We ran a calculation of effective masses (r2SCAN on HSE06's structure, without spin-orbit coupling) on Ba2HgWO6 in I4/m and found that its m_h* along the lightest direction is 0.62 m₀, its hole effective mass in the heaviest direction is 3.33 m₀, its splitting between the top two valence bands at the VBM is 0.08 eV, its minimum energy separation to the next conduction band for states near the CBM is 0.93 eV and its minimum energy spacing between the highest and second-highest valence bands near the band edge is 0.02 eV. When Cd2Si2SbAs3 in C2 is calculated with a calculation of effective masses (r2SCAN on HSE06's structure, without spin-orbit coupling), the m_h* along the lightest direction is 0.13 m₀, the hole effective mass in the heaviest direction is 0.63 m₀, the splitting between the top two valence bands at the VBM is 0.25 eV, the minimum energy separation to the next conduction band for states near the CBM is 0.66 eV, the minimum energy spacing between the highest and second-highest valence bands near the band edge is 0.18 eV and the energy of the lowest opposite-spin conduction state above the conduction band minimum is 0.00 eV. When RaSrHfSnO6 in Pmmm is calculated with a calculation of effective masses (r2SCAN on HSE06's structure, without spin-orbit coupling), the m_h* along the lightest direction is 1.44 m₀, the hole effective mass in the heaviest direction is 2.72 m₀, the splitting between the top two valence bands at the VBM is 0.01 eV, the minimum energy separation to the next conduction band for states near the CBM is 1.03 eV and the minimum energy spacing between the highest and second-highest valence bands near the band edge is 0.00 eV. We ran a calculation of effective masses (r2SCAN on HSE06's structure, without spin-orbit coupling) on Mg3ZnO4 in I4/mmm and found that its m_h* along the lightest direction is 0.57 m₀, its splitting between the top two valence bands at the VBM is 0.78 eV, its minimum energy separation to the next conduction band for states near the CBM is 4.62 eV and its minimum energy spacing between the highest and second-highest valence bands near the band edge is 0.70 eV. When ZnCN2 in I-42d is calculated with a calculation of effective masses (r2SCAN on HSE06's structure, without spin-orbit coupling), the m_h* along the lightest direction is 1.12 m₀, the hole effective mass in the heaviest direction is 4.95 m₀, the splitting between the top two valence bands at the VBM is 0.30 eV, the minimum vertical separation between the two lowest conduction bands near the CBM (r2SCAN) is 0.95 eV and the minimum energy spacing between the highest and second-highest valence bands near the band edge is 0.02 eV. We ran a calculation of effective masses (r2SCAN on HSE06+D3's structure, without spin-orbit coupling) on Cd5S4Br2 in P-4m2 and found that its m_h* along the lightest direction is 1.05 m₀, its hole effective mass in the heaviest direction is 3.22 m₀, its splitting between the top two valence bands at the VBM is 0.00 eV, its minimum energy separation to the next conduction band for states near the CBM is 0.96 eV and its minimum energy spacing between the highest and second-highest valence bands near the band edge is 0.00 eV. We ran a calculation of effective masses (r2SCAN on HSE06's structure, without spin-orbit coupling) on Mg2AsN3 in Cmc2_1 and found that its m_h* along the lightest direction is 0.86 m₀, its hole effective mass in the heaviest direction is 3.09 m₀, its splitting between the top two valence bands at the VBM is 0.00 eV, its minimum vertical separation between the two lowest conduction bands near the CBM (r2SCAN) is 1.69 eV and its minimum energy spacing between the highest and second-highest valence bands near the band edge is 0.00 eV. When Li8GeO6 in R-3 is calculated with a calculation of effective masses (r2SCAN on HSE06's structure, without spin-orbit coupling), the m_h* along the lightest direction is 3.07 m₀, the hole effective mass in the heaviest direction is 5.19 m₀, the splitting between the top two valence bands at the VBM is 0.09 eV, the minimum energy separation to the next conduction band for states near the CBM is 3.14 eV and the minimum energy spacing between the highest and second-highest valence bands near the band edge is 0.00 eV. We ran a calculation of effective masses (r2SCAN on HSE06's structure, without spin-orbit coupling) on Zn5SeS4 in Imm2 and found that its m_h* along the lightest direction is 0.25 m₀ and its splitting between the top two valence bands at the VBM is 0.14 eV. When Tl2CaO2 in R-3m is calculated with a calculation of effective masses (r2SCAN on HSE06's structure, without spin-orbit coupling), the m_h* along the lightest direction is 0.71 m₀, the hole effective mass in the heaviest direction is 1.13 m₀, the splitting between the top two valence bands at the VBM is 1.01 eV, the minimum energy separation to the next conduction band for states near the CBM is 0.33 eV and the minimum energy spacing between the highest and second-highest valence bands near the band edge is 0.57 eV. When HgSb2O6 in P-31m is calculated with a calculation of effective masses (r2SCAN on HSE06's structure, without spin-orbit coupling), the m_h* along the lightest direction is 0.88 m₀, the hole effective mass in the heaviest direction is 1.41 m₀, the splitting between the top two valence bands at the VBM is 0.00 eV, the minimum vertical separation between the two lowest conduction bands near the CBM (r2SCAN) is 4.81 eV and the minimum energy spacing between the highest and second-highest valence bands near the band edge is 0.00 eV. We ran r2SCAN+D4 on LiGe2BrCl2 in P-3m1 and found that its m_h* along the lightest direction is 0.44 m₀, its splitting between the top two valence bands at the VBM is 0.00 eV and its avg. intralayer electron eff. mass is 0.05 m₀. When KLi6BiO6 in R-3m is calculated with a calculation of effective masses (r2SCAN on HSE06's structure, without spin-orbit coupling), the m_h* along the lightest direction is 1.35 m₀, the hole effective mass in the heaviest direction is 1.82 m₀, the splitting between the top two valence bands at the VBM is 0.39 eV, the minimum energy separation to the next conduction band for states near the CBM is 4.26 eV and the minimum energy spacing between the highest and second-highest valence bands near the band edge is 0.05 eV. We ran a calculation of effective masses (r2SCAN on HSE06's structure, without spin-orbit coupling) on SrIn2O4 in Fd-3m and found that its m_h* along the lightest direction is 4.44 m₀, its hole effective mass in the heaviest direction is 4.44 m₀, its splitting between the top two valence bands at the VBM is 0.00 eV, its minimum vertical separation between the two lowest conduction bands near the CBM (r2SCAN) is 3.78 eV and its minimum energy spacing between the highest and second-highest valence bands near the band edge is 0.00 eV. When Li3AuSe2 in Ibam is calculated with a calculation of effective masses (r2SCAN on HSE06's structure, without spin-orbit coupling), the m_h* along the lightest direction is 0.63 m₀, the hole effective mass in the heaviest direction is 0.92 m₀, the splitting between the top two valence bands at the VBM is 0.31 eV, the minimum energy separation to the next conduction band for states near the CBM is 0.38 eV and the minimum energy spacing between the highest and second-highest valence bands near the band edge is 0.25 eV. We ran a calculation of effective masses (r2SCAN on HSE06's structure, without spin-orbit coupling) on NiAs-type MnTe and found that its m_h* along the lightest direction is 0.23 m₀, its hole effective mass in the heaviest direction is 0.71 m₀, its hole DOS mass is 0.71 m₀, its splitting between the top two valence bands at the VBM is 0.00 eV and its minimum energy spacing between the highest and second-highest valence bands near the band edge is 0.00 eV. Experimentally, it has a hole mass of 0.3 m_e (hexagonal, single crystal, 6e+18 carriers per cm³, 100 K, p-type, from thermopower and resistivity).